Calculated properties

According to r2SCAN + one-dimensional multiphonon theory with HSE06 coupling, F in an interstitial position in m-hafnium oxide (net spin 1 μB at charge 0 and 0 μB at charge -1, in a metastable form at charge -1) (remark: depends on where the coupling is taken; such values missed their lab check badly, and real capture can be far faster) has a direct multiphonon capture cross-section at 300 K (electron capture at charge 0) of 6.5e-23 cm².